Simulation summary

r2SCAN+rVV10 with HSE06 band edges gives monolayer Sb2Te2Se stacked on monolayer HfS2 an electron barrier from the lower sheet into the upper of 0.300 eV.
r2SCAN+rVV10 with HSE06 band edges predicts that WSTe on WSSe has an electron barrier from the lower sheet into the upper of 0.322 eV.
r2SCAN+rVV10 with HSE06 band edges predicts that Mo0.25W0.75S2 on PtTeS has an electron barrier from the lower sheet into the upper of 1.284 eV.
r2SCAN+rVV10 with HSE06 band edges gives HfSSe on MoSeTe (remark: unreliable, as it has next to no gap) an electron barrier from the lower sheet into the upper of -1.284 eV.
r2SCAN+rVV10 with HSE06 band edges gives monolayer GaSe stacked on monolayer PbFI an electron barrier from the lower sheet into the upper of 0.865 eV.
r2SCAN+rVV10 with HSE06 band edges gives monolayer Sb2Te2Se stacked on monolayer HfS3 an electron barrier from the lower sheet into the upper of 0.153 eV.
r2SCAN+rVV10 with HSE06 band edges predicts that monolayer PtSTe stacked on monolayer W0.5Mo0.5S2 has an electron barrier from the lower sheet into the upper of 0.189 eV.
r2SCAN+rVV10 with HSE06 band edges gives monolayer W0.25Mo0.75Se2 stacked on monolayer MoTeSe an electron barrier from the lower sheet into the upper of 0.407 eV.